Task: estimate the DFT (PBE) result for a (010) film of InSb (about 9 Å thick, with P for the outermost Sb).
Answer: work function φ 4.3 eV

Q: What does DFT (PBEsol) give for the Fe2PtNi(110) surface [Pmmm, orthorhombic] (8.5 Å film)?
A: The magnetic moment is 1.7 μB/atom.

Task: estimate the PET-OMat-S (machine-learned potential) result for TiNiGe2 [Pmn2_1, orthorhombic].
Answer: V/N 15 Å3/atom

Q: What does DFT (PBEsol) give for the TiMoN2(11-20) surface [P-6m2, hexagonal] (5.7 Å film)?
A: The near-Fermi-level density of states (DOS, window half-width ≈ 0.2 eV) is 0.723 states/eV per atom.